Computed values

When an O atom (bonded to 1 In, 1 Ga and 2 Zn; 3.35 Å from the defect) at an O vacancy (charge +2; the missing O was bonded to 1 Ga and 2 Zn; nearest metals Zn at 2.2 Å, Ga at 2.5 Å, Zn at 2.8 Å, Ga at 3.1 Å and Ga at 3.5 Å) in non-crystalline InGaZnO$_4$ is calculated with r2SCAN (remark: not checked against measurements; a learned potential made the glass; without the cell's charged background, about 0.2 eV higher per unit of positive charge; with the core hole its sign may differ), the initial-state O 1s binding energy relative to the average for oxygen in the defect-free film is -0.14 eV and the initial-state O 1s core-level binding energy shift relative to the same atom in the defect-free structure is 0.08 eV.